First-principles data

Formula; Symmetry; Case; Theory; Calculated bandgap [eV]; lab value
Al2InRh3; P4/mmm; -; r2SCAN; 0.0; -
MgO2Zn; R-3m; -; G0W0 with spin-orbit coupling; 5.3; Mg0.5Zn0.5O (alloy): band gap = 4.5 eV (film, metastable solid solution)
Ag3S4Ta; P-43m; -; DD-r2SCANH with spin-orbit coupling; 3.5; -
Al17N3O21; P1; -; HSE06; 5.9; -
AsIn2P; I-42d; start: r²SCAN; GW (G0W0 from r2SCAN); 0.8; -
YPdAl; Pnma; -; r2SCAN; 0.0; -
Cl8CsK3Sn2; P1; -; HSE06; 4.4; -
InLa3S7Zn; P63; -; r2SCAN+rVV10; 2.7; -
Gd2GeMgO6; P21/c; -; HSE06; 6.6; -
NiTa; R-3m; -; r2SCAN; 0.0; -
SnGe25Si14; P-4; -; r2SCAN; 0.7; -
AgBCuGaS4; P2221; -; HSE06; 2.8; -
Mo14O76TeV14; R3; -; HSE06; 1.2; -
CsHf8N10; R3m; -; HSE06; 0.0; -
copper aluminum oxide; I-4m2; -; HSE06; 3.0; -
CdGaNO; P-3m1; -; HSE06; 0.9; -
TaPd4PtAu4; Cmmm; -; r2SCAN; 0.0; -
pyrite-type N2Sn; -; -; HSE06; 2.4; -
O3SSi2; C2/m; -; HSE06; 6.1; -
Si11C13; Cm; -; HSE06; 1.5; -
N4W2Zr; Pnnm; -; HSE06; 0.0; -
S2Se9; C2; -; HSE06; 2.5; -
monoclinic silver orthovanadate; -; -; HSE06; 2.0; -
Ga5InPt6; P6/mmm; -; r2SCAN; 0.0; -
iron platinum; Pmma; -; r2SCAN; 0.0; FePt (P4/mmm): band gap = 0 eV (metallic, no gap)
CdS2; Pbca; -; HSE06; 2.1; -
KPd6Se8Y; Pm-3; -; HSE06; 0.7; -
Cs16Ag8Bi7AuCl48; I4/mmm; -; r2SCAN; 0.0; -
KLi2NbS4; I-42m; -; HSEsol; 3.0; -
Cd11Hg6S12Se6Sn; P1; -; DD-r2SCANH with spin-orbit coupling; 1.3; -
Ba3ZnOs2O9; P-3m1; -; HSE06; 2.5; -
Ag3S8V4; Cm; -; HSE06; 1.0; -